DFT results

(101)-oriented alpha-cristobalite SiO<sub>2</sub> with 4.9 Q3 Si-OH surface sites per nm², band of the O-H stretch of weakly hydrogen-bonded OH bonded to Si (2 modes per cell) at the reacting site after the step O-H* + SiPh(OMe)3 → O-SiPh(OMe)2* + MeOH, A<sub>cell</sub> = 1.6 nm² | DFT (PBEsol) (remark: not checked against measurements; the product may have lower forms) | IR intensity per cell with the field normal to the surface 6.6 km/mol
Zn at the Σ5 (001) twist grain boundary in bcc Mo, one solute atom per 0.99 nm² | DFT (r2SCAN) (remark: only its sign was checked against measurements) | effect of solute on work of separation, per solute atom, Rice-Wang (positive = cohesion-enhancing, negative = embrittling), without solute rearrangement to other surface sites -1.01 eV | change in work of separation per area, solute retained at the site exposed by cleavage -0.16 J/m2
a-InGaZnO<sub>4</sub>, O atom (bonded to 2 Ga and 2 Zn; 3.88 Å from the defect) at an O vacancy holding two H (charge 0; as two H on metals; the missing O was bonded to 3 In and 1 Ga; nearest metals Ga at 1.7 Å, In at 2.1 Å, In at 2.3 Å, In at 2.6 Å and Zn at 3.4 Å) | DFT (r2SCAN) (remark: not checked against measurements; a learned potential made the glass; with the core hole its sign may differ) | initial-state oxygen 1s core-electron binding energy minus its mean value in the film without defects -0.05 eV | initial-state O 1s core-level binding energy shift relative to the same atom in the defect-free structure 0.10 eV
silicon-doped ZrO<sub>2</sub> in the polar Pca2_1 phase, Si on 6.25% of cation sites, (001) film with ε<sub>xx</sub> = ε<sub>yy</sub> = -1% in the film plane, one Zr<sub>30</sub>Si<sub>2</sub>O<sub>64</sub> SQS supercell, all polar units switched together via the tetragonal phase | r2SCAN+rVV10 (remark: this method missed its lab check; real films switch at far lower fields) | intrinsic coercive field for forward switching, from the steepest slope of the energy path 9.7 MV/cm | intrinsic E<sub>c</sub> from the steepest slope of the path (backward) 19.9 MV/cm
gamma-InSe, tantalum at an interstitial site (Ta<sub>i</sub>), growth conditions chosen to minimise the dopant's formation energy, Ta chemical potential -0.36 eV referenced to the element | r2SCAN+rVV10 with HSE06 band edges (remark: a lower state may be missing; an unsure finite-size correction; not checked against measurements) | ΔE<sub>f</sub>(q = +4) with the Fermi energy at the VBM 2.46 eV | ΔE<sub>f</sub>(q = +3) with the Fermi energy at the VBM 1.85 eV
2-atom Au cluster on the clean buckled-dimer Ge(100)-p(2×2) surface, energetically preferred flat adsorption geometry | r2SCAN+rVV10 (remark: may include a change of the surface itself) | d<sub>min</sub>(Au-Au) in the cluster 3.26 Å | minimum distance to surface Ge atoms 2.47 Å | cluster net charge from Bader analysis -0.59 e | net Hirshfeld spin moment of the cluster 0.0 μ_B | energy to detach the cluster from the support with its shape held frozen (positive if bound) 5.35 eV
bare TiN(100) slab, MoCl5 adsorbed on a full inhibitor layer of 1,3-dimethylimidazol-2-ylidene (bound by IMe → C5H7N2* + ½ H2; 3.4 per nm²), slab cell with a surface area of 1.78 nm² | r2SCAN+rVV10 (remark: not checked against measurements) | energy change on adsorption of the intact molecule (negative if bound) -4.88 eV
electron-induced heterolytic cleavage RuClBr<sub>2</sub> → RuBr<sub>2</sub>⁺ + Cl⁻ in the gas phase | B2GP-PLYP-D3(BJ)//ωB97X-D3(BJ) (remark: not checked against measurements; a ground state's spin is unsure) | thermochemical threshold E<sub>th</sub>(0 K) 8.28 eV